{"formula": "O-vacancy defect near the HfO2(100) (orthorhombic)/SiO2 (amorphous) interface", "case": "at a depth of 3.0 Å inside the orthorhombic HfO2, measured from interface 1, with 4 Hf nearest neighbours", "xc": "HSE06", "remark": "one site in one model; this method missed its lab check", "isotropic Hf-177 hyperfine coupling constant of the atom with the largest spin density, charge state -1 [MHz]": -30.6}